Q: What does rev-vdW-DF2 give for the CHCO adsorbate on Cu(111)?
A: The shortest C-Cu distance (adsorbate C, surface Cu) is 2.06 Å, the internal C-H bond length of the adsorbate is 1.10 Å, the intramolecular C–C bond length of the adsorbed species is 1.33 Å and the internal C-O bond length of the adsorbate is 1.17 Å.